Calculated properties

- Np₂RhLi₃Se₆ (space group No. 12): r2SCAN energy above hull 73 meV/atom, cohesive energy 4.23 eV/atom, density 6.60 g/cm³, formation energy with spin-orbit coupling -1.360 eV/atom
- Sc₅CAs₂ (space group No. 55): r2SCAN unscreened plasma energy of free electrons 2.13 eV, least unscreened plasma energy over polarisations 1.46 eV, lowest plasmon 16.87 eV, sunlight absorbed by an opaque piece 57 %, daylight through a 10 nm film 50 %, width of hyperbolic range 0.00 eV
- RhNiLaSbAs (space group No. 129): HSE06 calculated band gap 0.0 eV
- Cd₃RhY₁₀ (space group No. 194): r2SCAN states at the Fermi level per eV per atom of its element (Y 4d) 0.87, states at the Fermi level per eV per atom of its element (Rh 4d) 0.11, states at the Fermi level per eV per atom of its element (Cd 4d) 0.015
- IrY₂La (space group No. 62): r2SCAN calculated band gap with spin-orbit coupling 0.00 eV
- SrCd₃C₄O₁₂ (space group No. 155): r2SCAN hole mass (in the ab plane) 2.5 m_e, hole mass (along c) 6.0 m_e
- Mn₁₁ZnO₁₆ (space group No. 21): r2SCAN+U bulk over shear modulus 2.76, longitudinal sound speed 6.63 km/s, transverse sound speed 3.28 km/s, mean sound speed 3.68 km/s, Debye temperature 490 K, minimum lattice thermal conductivity 1.5 W/(m K)
- C₉H₉ClO (space group No. 43): r2SCAN+rVV10 electrons per atom (filled shells, C 2p) 2.8, band centre from the valence band top (filled shells, C 2p) -4.52 eV, electrons per atom (filled shells, H 1s) 0.7, band centre from the valence band top (filled shells, H 1s) -5.11 eV, electrons per atom (filled shells, O 2p) 4.6, band centre from the valence band top (filled shells, O 2p) -3.01 eV